First-principles data

tetragonal Pb2NbSnO6 in P4/mmm, tetragonal was studied in DFT (r2SCAN), where its density of states within about 0.2 eV of the Fermi level equals 0.360 states/eV per atom.
Within DFT (PBE), Al3B5C in Amm2 is found to have a density of states within about 0.2 eV of the Fermi level of 0.171 states/eV per atom.